First-principles data

| compound | functional | remark | adatom adsorption energy, E_ads = E(slab+atom) − E(slab) − E(atom) [eV] |
|---|---|---|---|
| a single Ni adatom on Co(0001) under 3% of biaxial tension | RPBE | the same calculation in r2SCAN+rVV10 missed its lab check on metal adatoms | -3.329 |
| F/Rh(110) (single adatom) | r2SCAN+rVV10 | not checked against measurements; the slab's magnetism may be an artefact | -3.959 |
| Ge/Ag(100) (single adatom) | RPBE | not checked against measurements | -3.010 |
| Sn/Ir(111) (single adatom) | PBEsol | the same calculation in r2SCAN+rVV10 missed its lab check on metal adatoms | -4.971 |
| single Co atom adsorbed on a pseudomorphic Al bilayer on Ru(0001) | r2SCAN+rVV10 | this method missed its lab check on metal adatoms; the adatom is metastable, as it's lower once it enters or rearranges the surface; the added element's arrangement is assumed | -2.886 |
| a single Ru adatom on monolayer h-BN under 3% of biaxial tension | r2SCAN+rVV10 | this method missed its lab check on metal adatoms | -1.170 |
| lone Ni ad-atom directly on MgO(100), with no layer in between | rev-vdW-DF2 | the same calculation in r2SCAN+rVV10 missed its lab check on metal adatoms; the program warned about an electronic state | -1.804 |
| one Mg adatom on Cl/Si(100)-(2×1) with Cl–Si–Si–Cl dimers | r2SCAN+rVV10 | this method missed its lab check on metal adatoms; the adatom is metastable, as it's lower once it enters or rearranges the surface; may depend on the cell and k-mesh | -1.255 |
| a single In adatom on Mo(211) | RPBE | the same calculation in r2SCAN+rVV10 missed its lab check on metal adatoms | -3.022 |
| single-atom Fe on H-saturated diamond(111) (one H per top-layer C) | PBEsol | the same calculation in r2SCAN+rVV10 missed its lab check on metal adatoms | -0.264 |
| F/Pd(100) (single adatom) | PBEsol | not checked against measurements | -3.746 |
| P/Zr(0001) (single adatom) | r2SCAN+rVV10 | not checked against measurements; the slab's magnetism may be an artefact | -5.770 |